First-principles data

Co7CdB16O32 [C2, No. 5] was studied in r²SCANh (remark: the magnetic order is undecided), where its largest site-resolved magnetic moment equals 2.64 μ_B, its net magnetization equals 0.08 T and its energy of the lowest non-ferromagnetic order relative to the ferromagnetic state equals -5 meV per magnetic atom.